Calculated properties

At the transition-state theory on HSE06-D3(BJ)//r2SCAN+rVV10 level, the reaction O-H* + HfCl4 → O-HfCl3* + HCl on a-SiO2 slab with 4.1 surface OH per nm² (1.45 nm² slab cell, gas phase at 10 Pa) (remark: r2SCAN+rVV10 missed its lab check on sticking probabilities; one patch of a glass that a learned potential made; the slab has a lower form) shows a log10 of the net rate per site in s⁻¹, ignoring competing reactions (150 °C) of 4.2, a log10 of the net rate per site in s⁻¹, ignoring competing reactions (250 °C) of 4.1, a log10 of the net rate per site in s⁻¹, ignoring competing reactions (350 °C) of 4.0 and a log10 of the net rate per site in s⁻¹, ignoring competing reactions (450 °C) of 3.9.